Crystal & Space group & Method & Remark & Result \\
\hline
hexagonal MoRe2Tc3 & No. 189 & r²SCAN & - & computed electronic band gap 0.00 eV \\
NaZnSb & Pnma & HSE06+D3 & - & magnetic moment per atom 0.00 Bohr magnetons per atom \\
trigonal Tl4As2O7 & No. 164 & r²SCAN & - & electron effective mass for density of states calculations 0.72 m₀; m*_e along the lightest axis 0.44 m₀; electron effective mass in the heaviest direction 0.53 m₀; CB to CB+1 separation ΔE at the CBM k-point 1.64 eV; valence-band DOS effective mass 4.96 m₀; lowest hole effective mass in any crystal direction 0.71 m₀ \\
cubic Y3BiO6 & No. 206 & r²SCAN & without LO-TO splitting & highest phonon wavenumber at q = 0 (without LO–TO splitting) 566 cm-1 \\
cubic ZnAs & No. 216 & r2SCAN+rVV10, for the best-conducting or the mean polarisation & - & lowest plasmon energy ħω_p (highest-conductivity or averaged polarization) 3.09 eV \\
monoclinic CsPdBr3 & No. 12 & r2SCAN+rVV10 & - & crystallographic density D_x 4.30 g/cm^3; energy relative to the most stable decomposition products 100 meV per atom; crystal binding energy relative to isolated atoms 2.95 eV/atom \\
orthorhombic ZrBeB & No. 71 & r²SCAN & - & crystallographic density D_x 5.22 g/cm^3; energy relative to the most stable decomposition products 48 meV per atom; crystal binding energy relative to isolated atoms 5.83 eV/atom; D(E_F) 0.36 per eV per atom \\
Cs2TiAs2O6 & R-3m & HSE06 & - & mean atomic volume 17.8 A^3/atom \\